Computed values

| crystal | case | theory | remark | result |
|---|---|---|---|---|
| 3-atom Ru cluster on Ru(0001), with a full layer of H in fcc hollows | lowest form found, including any reaction with the surface | RPBE | the same calculation in r2SCAN+rVV10 missed its lab check; it reacts with the surface, and a lower structure may well be missing | binding energy per atom against isolated adatoms (positive if bound) 1.04 eV |
| reaction Al(CH3CH(CH2)CH3)(Me-amd)* → Al(Me-amd)* + CH3CH(CH2)CH3* on Al-terminated Ni2Al3(10-11) | Me-amd: N,N'-dimethylacetamidinate | RPBE//rev-vdW-DF2 | this method puts whole depositions too far uphill | reaction energy (each species adsorbed separately) 0.42 eV |
| amorphous Ga-Zn oxide (Ga:Zn = 1:1) | O atom (bonded to 1 Ga and 2 Zn; 3.98 Å from the defect) at an O vacancy (charge 0; the missing O was bonded to 2 Ga and 1 Zn; nearest metals Ga at 1.5 Å, Ga at 1.7 Å, Ga at 3.5 Å, Ga at 3.6 Å and Zn at 3.6 Å) | HSE06 on r2SCAN geometries | such values missed their lab check; a learned potential made the glass; includes a lasting rearrangement of the glass | quadrupole coupling C_Q of ¹⁷O 5.46 MHz |
| Ru(0001)/a-SiO2/Ru(0001) stack with 1.1 extra O atoms per nm² | O atom (bonded to 1 Si at 1.66 Å, 1 Al at 1.88 Å and 1 Ru at 2.20 Å; bonded to the added Al; 1.6 Å into the amorphous SiO2 from the electrode's outer plane) at Al on Ru's site (in the electrode's outer plane) in a stack | r2SCAN ΔSCF | atoms' shifts narrowly missed their lab check; one small model of the interface | core-level O 1s binding-energy shift (relative to the same atom without the defect) 0.38 eV |